DFT results

Calculations on Cd2SnAs4 (Pnma) with r²SCAN+rVV10 yield an average frequency weighted by the Cd partial VDOS of 92 cm-1, an average frequency weighted by the Sn partial VDOS of 134 cm-1 and an average frequency weighted by the As partial VDOS of 164 cm-1.